Random substitution of aluminum by tin in ruthenium monoaluminide (RuAl) in #221 (concentration 50% on the aluminum sublattice, 25.0 per 100 sites overall, frozen ions, orientationally averaged) was studied in PBEsol + Kubo-Greenwood (remark: the extrapolation to zero broadening is over 20% unsure), where its electrical resistivity in the T → 0 limit equals 4.8 uOhm cm and its specific residual resistivity of the defects ρ$_0$/c equals 0.19 μΩ cm per % of sites. Randomly placed Ti atoms on Ni sites in NiSi in Pnma (12.0 per 100 lattice sites, or 24% of the Ni sites, atoms at rest, averaged over directions) was studied in LDA + Kubo-Greenwood on PBEsol geometries (remark: the lattice partly rebuilt itself on relaxing; a cell changed shape, which a film might not allow), where its electrical resistivity in the T → 0 limit equals 189 uOhm cm and its specific residual resistivity of the defects ρ$_0$/c equals 16 μΩ cm per % of sites.